First-principles data

BaS2Se2Y2 (Cccm), on the lattice of BaIn2S2Se2 by LAK -> calculated minimum direct energy gap 2.353 eV
CdHgSe3Zn (Cm) by PBEsol -> lowest q = 0 optical phonon frequency ν_opt (minus sign if imaginary) 29.80 cm^-1
LaLuV2O8 (I-4m2), -0.5% biaxial strain in the (001) plane by DD-r2SCANH -> calculated VBM–CBM gap 5.48 eV
In4Sb3Bi (P-43m), +3% biaxial strain in the (001) plane by r2SCAN (remark: without LO-TO splitting) -> highest-frequency Γ mode without LO–TO splitting 162 cm^-1
Cs2Rb3KAt6 (Cm) by optB88-vdW -> directionally averaged hole effective mass (harmonic mean) 0.926 m_e, mixing energy relative to CsK2At3 and CsRb2At3 in the P-3m1 structure 1.028 meV/atom
rhombohedral Al4C3, -1.5% uniaxial strain along [1-100] by HSE06 -> calculated minimum direct energy gap 2.894 eV
Al3As4GaO4Zn4 (P1) by PBEsol -> calculated minimum direct energy gap 0.603 eV
beta-Sn (I41/amd) by LDA -> lowest q = 0 optical phonon frequency ν_opt (minus sign if imaginary) 48.14 cm^-1
LiTlHfF6 (P312) by r2SCAN+rVV10 -> mean atomic volume 16.5 Å³/atom
Ti6NbAlC4 (P-6m2) by PBEsol -> enthalpy of formation -0.74 eV atom⁻¹
ordered GaSb0.2As0.8 (I-4) by HISS (remark: without LO-TO splitting) -> highest-frequency Γ mode without LO–TO splitting 274 cm^-1
NbSi6TaW (P2) by r2SCAN -> mean atomic volume 14.1 Å³/atom
Al2NP (Pmc21) by PBEsol -> bulk modulus 128 GPa
Al3Ga4InN8 (R3m) by PET-OMat-S (machine-learned potential) -> mean atomic volume 11.8 Å³/atom
BaZn5 (P6/mmm) by PBEsol -> (ρλ)_c 35.09 10⁻¹⁶ Ω m²
AlAs3In5P3 (P3m1) by HSEsol -> calculated VBM–CBM gap 0.94 eV